Simulation summary

Within r2SCAN+U, Co₃AsO₈ in C2/m, No. 12 is found to have an elastic constant (C44) of 89.3 GPa, an elastic constant (C55) of 81.7 GPa, an elastic constant (C66) of 73.3 GPa, an elastic constant (C15) of -22.1 GPa, an elastic constant (C25) of 21.9 GPa and an elastic constant (C35) of 1.1 GPa.
Ti₃MoRh in Cmcm, No. 63 was studied in r²SCAN, where its elastic constant (C11) equals 237 GPa, its elastic constant (C12) equals 69.6 GPa, its elastic constant (C13) equals 132 GPa, its elastic constant (C22) equals 225 GPa, its elastic constant (C23) equals 77.4 GPa and its elastic constant (C33) equals 249 GPa.
V₂O₃(SeO₄)₂ in C2/c, No. 15 was studied in r²SCAN, where its elastic constant (C46) equals -10.6 GPa.
scheelite-type NaIO₄ was studied in r²SCAN, where its elastic constant (C11) equals 62.2 GPa, its elastic constant (C12) equals 20.4 GPa, its elastic constant (C13) equals 21.5 GPa, its elastic constant (C33) equals 54.8 GPa, its elastic constant (C44) equals 16.7 GPa and its elastic constant (C66) equals 20.4 GPa.